GGA-PBEsol predicts that GaAlAsSb (P3m1) (remark: without LO-TO splitting) has a highest-frequency Γ mode without LO–TO splitting of 353 cm⁻¹.